Computed values

Task: estimate the DFT-PBEsol result for diffusion of the Ta vacancy along the (11-21) twin boundary in WC-type TaN (remark: not checked against measurements).
Answer: defect segregation energy with respect to bulk TaN (negative = bound) -1.03 eV